DFT results

* GdCo3Ni2 in #65: MACE-MPA-0 (machine-learned potential) (remark: not the ground state; doubtful: the cell and its end members may not have kept one structure) energy of mixing from GdNi5 and GdCo5 in the P6/mmm structure 27.14 meV/atom